DFT results

| Crystal | Symmetry | Case | Theory | Remark | Result |
|---|---|---|---|---|---|
| BeGePAs | R3m | neutral V_As, 28-atom cell, from the pure elements | PBE+D3(BJ) | doubtful: it includes the strain energy of another functional's geometry | formation energy 2.0 eV |
| 2H β-GaSe | - | Si_Ga, 1 in 16 | r2SCAN+D3(BJ) | doubtful | substitution energy 2.0 eV |
| NbTa3N4O4 | Cm | neutral V_O (site 4 of 4), 36-atom cell, from the pure elements | r2SCAN+D3(BJ)-ATM | doubtful: it includes the strain energy of another functional's geometry | formation energy 6.2 eV |
| AlTi3Co4 | Im-3m | Sn_Al, 1 in 4 | GGA-PBEsol | - | lattice constant a 5.849 Å; mean distance from the doped site to its 8 nearest neighbours 2.595 Å; change in volume per atom 1.664 % |